CsLuSe2 in R-3m
functional: r2SCAN+rVV10
remark: without LO-TO splitting
highest zone-center phonon: 175 cm⁻¹

LaCrTeO6 in P-31c, at 600 K
functional: r2SCAN+U
median free path (heat carriers): 11 nm
median speed (heat carriers): 2.7 km/s
median lifetime (heat carriers): 4.4 ps

calcium scandate (CaSc2O4) in No. 63
functional: r²SCAN
formation energy: -3.68 eV per atom

MgBeTe2 in I-42d, holes
functional: HSE06 + spin-orbit coupling
highest power factor over relaxation time (300 K): 6.6 ×10¹⁰ W/(m K² s)
highest power factor over relaxation time (600 K): 19 ×10¹⁰ W/(m K² s)
highest power factor over relaxation time (900 K): 35 ×10¹⁰ W/(m K² s)

orthorhombic zinc germanium nitride in No. 33
functional: r²SCAN
band gap's slope at 300 K (by thermal expansion): -0.09 meV/K
band gap's zero point shift (by thermal expansion): -46 meV
band gap's shift at 300 K (by thermal expansion): -59 meV

Ba3HfSn2O9 in No. 164, free carriers (electrons)
functional: r2SCAN + spin-orbit coupling
Seebeck coefficient at 600 K (doping 1e+18 per cm³): -438 μV/K
Seebeck coefficient at 600 K (doping 1e+19 per cm³): -245 μV/K
Seebeck coefficient at 600 K (doping 1e+20 per cm³): -89 μV/K

LaCuSe2 in P21/c, at 300 K
functional: r²SCAN
frequency below which heat is carried (50%): 35 cm-1
frequency below which heat is carried (90%): 93 cm-1

FeIn2TeSe3 in No. 1
functional: r2SCAN+rVV10 and PBEsol+U
electronic permittivity: 8.84
ionic permittivity: 2.97
refractive index: 2.97
birefringence: 0.117
reflectance below the gap: 0.247
electronic polarisability: 34.6 Å³ per formula unit

germanium monosulfide (GeS) in No. 11
functional: HSE06 + spin-orbit coupling
undoped carriers of each sign (300 K): 5.9e+14 per cm³
undoped carriers of each sign (600 K): 1.7e+17 per cm³
undoped carriers of each sign (900 K): 1.5e+18 per cm³

Ba2HfSe4 in No. 139, free carriers (electrons)
functional: r2SCAN + spin-orbit coupling
remark: The undoped crystal's own electrons and holes change the coefficient by 10 μV/K or more up to 10¹⁸ per cm³ at 900 K, and the second set's often at heavier doping and lower temperature too. Those values hang on the gap, and on giving electrons and holes the same relaxation time. r2SCAN usually makes a gap too narrow. HSE06 gives these bands a gap of 1.12 eV
Seebeck coefficient at 300 K (doping 1e+18 per cm³): -430 μV/K
Seebeck coefficient at 300 K (doping 1e+19 per cm³): -233 μV/K
Seebeck coefficient at 300 K (doping 1e+20 per cm³): -58 μV/K

HgCd4S5 in R3m
functional: r2SCAN+rVV10 and r2SCAN
remark: signs depend on the cell's orientation
piezoelectric stress coefficient (e15): -0.24 C/m²
piezoelectric stress coefficient (e22): -0.36 C/m²
piezoelectric stress coefficient (e31): -0.22 C/m²
piezoelectric stress coefficient (e33): 0.45 C/m²

CuGaSnSe4 in No. 82
functional: r2SCAN + spin-orbit coupling
remark: The undoped crystal's own electrons and holes change the coefficient by 10 μV/K or more up to 10¹⁹ per cm³ at 900 K, and the second set's often at heavier doping and lower temperature too. Those values hang on the gap, and on giving electrons and holes the same relaxation time. r2SCAN usually makes a gap too narrow. HSE06 gives these bands a gap of 1.31 eV
undoped Seebeck coefficient (a, 600 K): -439 μV/K
undoped Seebeck coefficient (a, 900 K): -295 μV/K
undoped Seebeck coefficient (c, 600 K): -332 μV/K
undoped Seebeck coefficient (c, 900 K): -155 μV/K